Calculated properties

OFR2 gives the (101) surface of MgGa2Te4 in I-42m (16.1 Å film) (remark: doubtful: it includes the strain energy of another functional's geometry) a surface energy of 0.4 J/m2.
DFT-LDA predicts that the (001) face of NiPd₂RuGe₂ in P4₂/nmc (12.7 Å film) (remark: doubtful: it includes the strain energy of another functional's geometry) has a surface energy of 1.5 J/m2.
r2SCAN meta-GGA predicts that the (112̄0) face of Bi₂AuTe in R3̄m (6.3 Å film) has a surface energy of 0.4 J/m2.
HSE06 hybrid DFT predicts that the (112̄0) face of SnPd₄Sc₂Mg in R3̄m (6.8 Å film) (remark: doubtful: it includes the strain energy of another functional's geometry) has a surface energy of 1.2 J/m2.
DFT (PBEsol) predicts that the (110) surface of half-Heusler MgCuSb in F-43m (6.5 Å film) has a surface energy of 0.9 J/m2.
optB86b-vdW predicts that the (110) surface of V2MoMn in Fm-3m (8.3 Å film) (remark: doubtful: it includes the strain energy of another functional's geometry) has a surface energy of 3.2 J/m2.
PET-OMAD-S (machine-learned potential) predicts that the (100) face of Sn₄Pd in P4/nbm (12.9 Å film) has a surface energy of 0.8 J/m2.
MEAM (force field) predicts that the (101) face of α″-Fe₈N (16.5 Å film) has a surface energy of 2.0 J/m2.
HSE06 hybrid DFT gives the (110) face of AgPd₂Hf in P4/mmm (7.2 Å film) (remark: doubtful: it includes the strain energy of another functional's geometry) a surface energy of 1.4 J/m2.
r2SCAN meta-GGA gives the (110) face of CuAu₂Ti in P4/mmm (6.3 Å film) a surface energy of 1.4 J/m2.
DFT (PBEsol) gives the (112̄0) face of Zn₂CuRu in R3̄m (13.4 Å film) a surface energy of 1.9 J/m2.
MACE-MPA-0 (machine-learned potential) predicts that the (010) face of monoclinic Bi₂Rh (6.8 Å film) has a surface energy of 0.6 J/m2.
MEAM (force field) gives the (100) face of CuNi in Pnma (3.5 Å film) a surface energy of 1.6 J/m2.
DFT (PBEsol) gives the (110) face of ZnNi₂V in P4/mmm (7.2 Å film) a surface energy of 2.5 J/m2.
HSE06 hybrid DFT predicts that the (110) surface of Zr3AuC in Cmcm (9.7 Å film) (remark: doubtful: it includes the strain energy of another functional's geometry) has a surface energy of 2.1 J/m2.
MACE-MPA-0+D3(BJ) (machine-learned potential) gives the (100) face of Sn₄AuRb₃ in Pmmn (7.1 Å film) a surface energy of 0.3 J/m2.